DFT results

NbOF (P63mc, hexagonal) / r2SCAN+rVV10 / calculated Kane energy parameter of the lowest vertical band-to-band transition: 1.86 eV
Ba11Zr5Sb6O33 (R3m, rhombohedral) / r2SCAN / calculated Kane energy parameter of the lowest vertical band-to-band transition: 0.05 eV
Fe2CoAs2P4 (P-1, triclinic), gap: G0W0, wavelength: 248, thickness: 500 / r2SCAN / calculated Kane energy parameter of the lowest vertical band-to-band transition: 0.01 eV
Hg2Mo2O7 (P-1, triclinic) / r2SCAN / calculated Kane energy parameter of the lowest vertical band-to-band transition: 0.00 eV
Y2Zr3N6 (C2/m) / r2SCAN / calculated Kane energy parameter of the lowest vertical band-to-band transition: 0.00 eV
Zn2SnS2Cl4 (P-4m2, tetragonal) / r2SCAN+rVV10 / calculated Kane energy parameter of the lowest vertical band-to-band transition: 1.23 eV
Tl12GeO4(TeO3)4 (I-43m, cubic) / r2SCAN / calculated Kane energy parameter of the lowest vertical band-to-band transition: 0.46 eV
Cu2In2TeS3 (C2, monoclinic) / r2SCAN / calculated Kane energy parameter of the lowest vertical band-to-band transition: 1.45 eV
CaAgCdO3 (P-1, triclinic) / r2SCAN / calculated Kane energy parameter of the lowest vertical band-to-band transition: 1.01 eV
Na2Tl12TiNb6O24 (C2/m, monoclinic) / r2SCAN / calculated Kane energy parameter of the lowest vertical band-to-band transition: 0.07 eV
Na4SrBi2 (Fd-3m, cubic) / r2SCAN / calculated Kane energy parameter of the lowest vertical band-to-band transition: 10.93 eV
LuCuO3 (Pbcm) / r2SCAN+U+rVV10 / calculated Kane energy parameter of the lowest vertical band-to-band transition: 0.01 eV / calculated blueshift of the optical absorption onset from the electronic band gap: 0.57 eV
cotunnite-type ZrO2 / r2SCAN / calculated Kane energy parameter of the lowest vertical band-to-band transition: 0.00 eV
Dy9H11S8 (R-3m, rhombohedral) / r2SCAN+rVV10 (remark: 4f levels left out) / calculated Kane energy parameter of the lowest vertical band-to-band transition: 0.00 eV
Rb2HfO3 (P21, monoclinic), gap: HSE06, wavelength: 470, thickness: 500 / r2SCAN / calculated Kane energy parameter of the lowest vertical band-to-band transition: 0.00 eV
Cd2HfO4 (Pnma, orthorhombic) / r2SCAN / calculated Kane energy parameter of the lowest vertical band-to-band transition: 0.00 eV
BaThInP3 (Cmcm) / r2SCAN / calculated Kane energy parameter of the lowest vertical band-to-band transition: 0.09 eV
GeS (Cmcm, orthorhombic) / r2SCAN+D4 / calculated Kane energy parameter of the lowest vertical band-to-band transition: 1.97 eV
Ba2CuO3 (C2/m, monoclinic) / r2SCAN+U / calculated Kane energy parameter of the lowest vertical band-to-band transition: 1.17 eV / calculated blueshift of the optical absorption onset from the electronic band gap: 0.03 eV / birefringence Δn at 589 nm: 2.467 / 589 nm refractive index: 2.10
GaAl2Sb3 (Cc, monoclinic) / r2SCAN / calculated Kane energy parameter of the lowest vertical band-to-band transition: 0.00 eV
CaMnO3 (Cmcm, orthorhombic) / r2SCAN+U / calculated Kane energy parameter of the lowest vertical band-to-band transition: 0.00 eV / calculated blueshift of the optical absorption onset from the electronic band gap: 0.45 eV / birefringence Δn at 589 nm: 0.421 / 589 nm refractive index: 2.97
InSbO4 (Cmmm, orthorhombic) / r2SCAN+rVV10 / calculated Kane energy parameter of the lowest vertical band-to-band transition: 0.00 eV
RbBaTiNbO6 (P4mm, tetragonal) / r2SCAN+rVV10 / calculated Kane energy parameter of the lowest vertical band-to-band transition: 0.04 eV
InBO2 (P-6m2) / r2SCAN+rVV10 / calculated Kane energy parameter of the lowest vertical band-to-band transition: 1.93 eV